First-principles data

r2SCAN+U predicts that barium orthovanadate (Ba3V2O8) [R-3m] has a density of 5.16 g/cm³ and an energy above competing phases of -140 meV/atom. In the lab, it shows a density of 5.14 g/cm³.
DFT-r2SCAN predicts that CaDyTe2 [P4/mmm] has a density of 6.30 g/cm³, an energy above competing phases of 40 meV/atom and a states at Fermi level of 0.33 per eV per atom.
r2SCAN+U gives Cr4La3O16Y [P-4m2] a density of 4.62 g/cm³ and an energy above competing phases of 20 meV/atom.
rev-vdW-DF2 predicts that W2Si2AsP5 [P3m1] has a density of 5.89 g/cm³ and an energy above competing phases of 47 meV/atom.